First-principles data

At the vdW-DF-C09 level, a neutral La interstitial (La_i) in tetragonal MgLa9Sn2 (space group P4/mmm, tetragonal) (periodic cell with 24 atoms) shows a D(E) averaged from about 0.4 eV below to about 0.4 eV above EF of 1.149 states/eV per atom.
At the DFT-HSE06 level, Zr-site vanadium in tetragonal HfZrMoZn (space group P4mm, tetragonal) (1-in-8 replacement) shows a D(E) averaged from about 0.4 eV below to about 0.4 eV above EF of 0.682 states/eV per atom.
At the DFT-r2SCAN level, C-site B (B_C) in trigonal TaMoC2 (space group P-3m1, trigonal) (1-in-18 replacement) shows a D(E) averaged from about 0.4 eV below to about 0.4 eV above EF of 0.577 states/eV per atom.
According to DFT-r2SCAN, W-site Na (Na_W) (11-fold site) in monoclinic WAl4 (space group Cm, monoclinic) (1-in-6 replacement) has a D(E) averaged from about 0.4 eV below to about 0.4 eV above EF of 0.236 states/eV per atom.
At the DFT-r2SCAN level, orthorhombic Co2C (dicobalt carbide) (space group Pnnm, orthorhombic) shows a D(E) averaged from about 0.4 eV below to about 0.4 eV above EF of 0.989 states/eV per atom, a Hill-averaged Poisson ratio of 0.315, a longitudinal sound speed in the polycrystalline material of 7.338 km/s, a transverse elastic wave velocity in the polycrystal of 3.814 km/s and a Debye temperature from elastic constants of 613.8 K.
At the DFT-PBEsol level, Ti-site Mo (Mo_Ti) in cubic Ti6Co7Al16 (space group Fm-3m, cubic) (1-in-6 replacement) shows a D(E) averaged from about 0.4 eV below to about 0.4 eV above EF of 0.634 states/eV per atom.
At the DFT-PBEsol level, a neutral Mo-on-Al antisite (next to 8 Al and 4 Mo) in Mo4NiCuAl10 (space group Pmmm) (32-atom cell) shows a D(E) averaged from about 0.4 eV below to about 0.4 eV above EF of 0.468 states/eV per atom.
According to DFT-PBEsol, Mn-site Fe (Fe_Mn) in triclinic Ta2MnSe4 (space group P-1, triclinic) (1-in-4 replacement) has a D(E) averaged from about 0.4 eV below to about 0.4 eV above EF of 0.470 states/eV per atom, a DOS spin polarization near EF of 15.73 %, a cell spin magnetic moment of 1.065 μ_B and a largest atomic spin magnetic moment of 3.830 μ_B.
According to DFT-PBEsol, a neutral Ga vacancy (V_Ga) (next to 2 Ag, 8 Ga and 2 Sn) in tetragonal AgGa6Sn (space group P4/mmm, tetragonal) (periodic cell with 32 atoms) has a D(E) averaged from about 0.4 eV below to about 0.4 eV above EF of 0.421 states/eV per atom.
According to AM05, Co-site Ni (Ni_Co) (site 4 of 5) in hexagonal IrCo9 (space group P-6m2, hexagonal) (with 11.1% nickel) has a D(E) averaged from about 0.4 eV below to about 0.4 eV above EF of 1.085 states/eV per atom, a DOS spin polarization near EF of -38.44 %, a cell spin magnetic moment of 13.56 μ_B and a largest atomic spin magnetic moment of 1.641 μ_B.
According to DFT-HSE06, tetragonal BaPtSn3 (space group I4mm, tetragonal) has a D(E) averaged from about 0.4 eV below to about 0.4 eV above EF of 0.288 states/eV per atom.
At the AM05 level, cubic Cu3NiTe4 (space group P-43m, cubic) shows a D(E) averaged from about 0.4 eV below to about 0.4 eV above EF of 0.720 states/eV per atom.